Calculated properties

## cobalt disilicide (Fm-3m), B interstitial (B_{i}), energetically preferred kick-out site, B on the Co site with the Co atom pushed off-lattice, B coordinated by 8 Si
r2SCAN meta-GGA results
Bader charge of B: -1.62 e
Bader volume of B: 12.7 Å³

## aqueous-phase Si–C scission by HF in the SiF3-CH2CH2SiH3 cluster model of SiC or SiCO, 3 additional explicit water molecules, 1 M etchant, associative mechanism
PBE0-D3(BJ)/SMD//B3LYP-D4 results
remark: this method missed its lab check
Gibbs energy barrier at 25 °C (largest rise from the reactants or any minimum reached first): 133.9 kJ/mol
log10 of the Eyring rate per bond in s⁻¹ (25 °C, 1 mol/L of etchant): -10.7

## diffusion of the pair of substitutional Si and a vacancy on Rh sites along the Σ5 (310)[001] symmetric tilt grain boundary in CsCl-type RhAl
r2SCAN meta-GGA results
remark: not checked against measurements
segregation energy from the same defect in bulk RhAl (negative if bound): -2.62 eV

## AlHI2 adsorbed on Al-terminated NiAl(100)
RPBE//rev-vdW-DF2 results
remark: the same calculation in rev-vdW-DF2 missed its lab check on binding energies
harmonic free energy of adsorption at 10 Pa (200 °C): -0.64 eV
harmonic free energy of adsorption at 10 Pa (300 °C): -0.37 eV
harmonic free energy of adsorption at 10 Pa (400 °C): -0.11 eV

## 4H-silicon carbide, Al substituting for C (AlC), at the h site of C, total magnetic moment 1 μ_B for q = 0 and 0 μ_B for q = -1, metastable configuration for q = -1
HSE06 hybrid DFT results
remark: the same atoms are lower as another defect; such values missed their lab check
relaxation energy (charge 0, from the geometry of charge -1): 0.36 eV
Huang Rhys factor (charge 0, from the geometry of charge -1): 5.2
effective phonon energy (charge 0, along the 0/-1 configuration coordinate): 59 meV
relaxation energy (charge -1, from the geometry of charge 0): 0.37 eV
Huang Rhys factor (charge -1, from the geometry of charge 0): 5.2
effective phonon energy (charge -1, along the 0/-1 configuration coordinate): 62 meV

## hydrogen-free a-SiOC containing 9 at.% carbon (Si42C10O64 cell), reaction Si-C + HBr → Si-Br + H-C of one molecule with one Si-C bond, one representative site: d(Si–C) = 1.89 Å, attacked Si neighbors 2 O + 2 C, leaving C neighbors 4 Si, ∠Si–C–Si = 82°, 112°, 120° from this bond
r2SCAN on r2SCAN+rVV10 geometries results
remark: barely checked against measurements; the glass is a bond-switching model; probably about 0.2 eV too low, to judge by coupled cluster on molecules
transition-state energy (relative to the free gas and the empty glass): 3.26 eV
activation barrier (from the molecule's lowest state beside the bond): 3.42 eV

## gaseous GeCl3(NHtBu), name: (tert-butylamino)trichlorogermane
binary-encounter-Bethe (BEB) theory on G0W0 levels//ωB97X-D3(BJ) results
remark: this method missed its lab check
peak total electron-impact ionization cross section: 26.8 Å²

## a single Ta adatom on Au(111) under 1.5% of biaxial tension
r2SCAN+rVV10 results
distance to the nearest Au atom (at the easiest hop's saddle): 2.48 Å
height above the clean surface's outermost atom (at the easiest hop's saddle): 1.54 Å
Bader charge (at the easiest hop's saddle): 1.32 e
magnitude of its Hirshfeld spin moment (at the easiest hop's saddle): 0.98 μB